Calculations on TiNbAl2 in P4/mmm with PBEsol yield a ⟨ρλ⟩ (orientational average) of 10.04 10⁻¹⁶ Ω m², an in-plane ρ_0 × λ (⊥ c) of 11.07 10⁻¹⁶ Ω m², a c-axis resistivity scaling figure of merit (ρ_0λ) of 8.464 10⁻¹⁶ Ω m² and a Poisson's ratio (Hill) of 0.309. Calculations on MgHfZrAg in P4mm with PBEsol yield a ⟨ρλ⟩ (orientational average) of 18.00 10⁻¹⁶ Ω m², an in-plane ρ_0 × λ (⊥ c) of 18.76 10⁻¹⁶ Ω m², a c-axis resistivity scaling figure of merit (ρ_0λ) of 16.65 10⁻¹⁶ Ω m², a Poisson's ratio (Hill) of 0.290, an isotropic aggregate V_P of 4.081 km s⁻¹ and a transverse wave speed c_T in a polycrystalline solid of 2.220 km s⁻¹. Calculations on NiCu2Al in P4/mmm (on the lattice of TiCu2Al) with r2SCAN yield a ⟨ρλ⟩ (orientational average) of 10.54 10⁻¹⁶ Ω m², an in-plane ρ_0 × λ (⊥ c) of 8.998 10⁻¹⁶ Ω m² and a c-axis resistivity scaling figure of merit (ρ_0λ) of 16.00 10⁻¹⁶ Ω m². With PBEsol, we obtain for RhNiAl2 in P4/mmm a ⟨ρλ⟩ (orientational average) of 11.05 10⁻¹⁶ Ω m², an in-plane ρ_0 × λ (⊥ c) of 11.50 10⁻¹⁶ Ω m², a c-axis resistivity scaling figure of merit (ρ_0λ) of 10.24 10⁻¹⁶ Ω m², a Poisson's ratio (Hill) of 0.305, an isotropic aggregate V_P of 6.519 km s⁻¹ and a transverse wave speed c_T in a polycrystalline solid of 3.452 km s⁻¹. With r2SCAN, we obtain for RuZnGa2 in P4/mmm (remark: doubtful: it relaxed to a cell whose proportions differ from the given one's by over 8%) a ⟨ρλ⟩ (orientational average) of 8.440 10⁻¹⁶ Ω m², an in-plane ρ_0 × λ (⊥ c) of 8.884 10⁻¹⁶ Ω m², a c-axis resistivity scaling figure of merit (ρ_0λ) of 7.673 10⁻¹⁶ Ω m², a Poisson's ratio (Hill) of 0.350, an isotropic aggregate V_P of 4.962 km s⁻¹ and a transverse wave speed c_T in a polycrystalline solid of 2.385 km s⁻¹. With PBEsol, we obtain for TaRhRu2 in I-4m2 a ⟨ρλ⟩ (orientational average) of 6.900 10⁻¹⁶ Ω m², an in-plane ρ_0 × λ (⊥ c) of 6.581 10⁻¹⁶ Ω m², a c-axis resistivity scaling figure of merit (ρ_0λ) of 7.639 10⁻¹⁶ Ω m², a Poisson's ratio (Hill) of 0.287, an isotropic aggregate V_P of 5.936 km s⁻¹ and a transverse wave speed c_T in a polycrystalline solid of 3.242 km s⁻¹. With PBEsol, we obtain for HfTaMg2 in P4/mmm a ⟨ρλ⟩ (orientational average) of 9.600 10⁻¹⁶ Ω m², an in-plane ρ_0 × λ (⊥ c) of 8.358 10⁻¹⁶ Ω m², a c-axis resistivity scaling figure of merit (ρ_0λ) of 13.66 10⁻¹⁶ Ω m² and a Poisson's ratio (Hill) of 0.325. With PBEsol, we obtain for ZrIrGe in P-6m2 a ⟨ρλ⟩ (orientational average) of 10.41 10⁻¹⁶ Ω m², an in-plane ρ_0 × λ (⊥ c) of 17.29 10⁻¹⁶ Ω m², a c-axis resistivity scaling figure of merit (ρ_0λ) of 5.796 10⁻¹⁶ Ω m², a Poisson's ratio (Hill) of 0.299, an isotropic aggregate V_P of 5.140 km s⁻¹ and a transverse wave speed c_T in a polycrystalline solid of 2.751 km s⁻¹. Calculations on RuAg in P3m1 with PBEsol yield a ⟨ρλ⟩ (orientational average) of 8.140 10⁻¹⁶ Ω m², an in-plane ρ_0 × λ (⊥ c) of 6.321 10⁻¹⁶ Ω m² and a c-axis resistivity scaling figure of merit (ρ_0λ) of 19.17 10⁻¹⁶ Ω m². With PBEsol, we obtain for Y2ScZn in P4mm a ⟨ρλ⟩ (orientational average) of 20.05 10⁻¹⁶ Ω m², an in-plane ρ_0 × λ (⊥ c) of 16.68 10⁻¹⁶ Ω m², a c-axis resistivity scaling figure of merit (ρ_0λ) of 33.67 10⁻¹⁶ Ω m², a Poisson's ratio (Hill) of 0.261, an isotropic aggregate V_P of 4.364 km s⁻¹ and a transverse wave speed c_T in a polycrystalline solid of 2.481 km s⁻¹. Calculations on TaPdS2 in R-3m with PBEsol yield a ⟨ρλ⟩ (orientational average) of 21.83 10⁻¹⁶ Ω m², an in-plane ρ_0 × λ (⊥ c) of 17.11 10⁻¹⁶ Ω m², a c-axis resistivity scaling figure of merit (ρ_0λ) of 48.71 10⁻¹⁶ Ω m², a Poisson's ratio (Hill) of 0.321, an isotropic aggregate V_P of 4.801 km s⁻¹ and a transverse wave speed c_T in a polycrystalline solid of 2.463 km s⁻¹. Calculations on HfTiWSn in P4mm with PBEsol yield a ⟨ρλ⟩ (orientational average) of 16.75 10⁻¹⁶ Ω m², an in-plane ρ_0 × λ (⊥ c) of 18.35 10⁻¹⁶ Ω m², a c-axis resistivity scaling figure of merit (ρ_0λ) of 14.26 10⁻¹⁶ Ω m², a Poisson's ratio (Hill) of 0.327, an isotropic aggregate V_P of 4.413 km s⁻¹ and a transverse wave speed c_T in a polycrystalline solid of 2.240 km s⁻¹.